Computed values

[DFT (PBEsol)] cubic SrTiO3 (space group Pm-3m), Nb substituting for Ti, 1 in 7: lattice parameter a = 3.915 angstrom, mean dopant-site bond length (CN = 6) = 1.970 angstrom, ΔV/V (per-atom volumes) = 1.468 %
[r2SCAN+D3(BJ)] TiMoS3Se (space group P3m1, trigonal): lattice parameter a = 3.281 angstrom, c lattice constant = 12.27 angstrom
[r2SCAN meta-GGA] tetragonal chalcocite (copper(I) sulfide), P atom occupying a S lattice site (P_S), 6.25% P: lattice parameter a = 4.058 angstrom, c lattice constant = 10.61 angstrom, mean dopant-site bond length (CN = 6) = 2.269 angstrom, ΔV/V (per-atom volumes) = 0.060 %
[DFT (PBE)] iridium ruthenium nickel germanide IrRu2NiGe2 (space group P-4m2, tetragonal): lattice parameter a = 3.700 angstrom, c lattice constant = 6.232 angstrom, volumetric mass density = 11.65 g/cm^3, mean nearest-neighbour (NN) spacing = 2.449 angstrom, shortest interatomic distance d_min = 2.413 angstrom